Calculated properties

When the band of the bend of OH bonded to Ga (the lower in wavenumber of 2 such; one mode per cell) at the reacting site before the step O-HfCl3* + H2O → O-HfCl2(OH)* + HCl (earlier: HfCl4 binds at O-H and loses Cl as HCl) on amorphous InGaZnO₄ with 6.9 OH/nm² (cell area 1.2 nm²) is calculated with rev-vdW-DF2 (remark: such values missed their lab check in r2SCAN+rVV10; one small patch, and a learned potential made the glass; other bonds also changed, which the equation doesn't show), the harm. freq. is 842 cm^-1.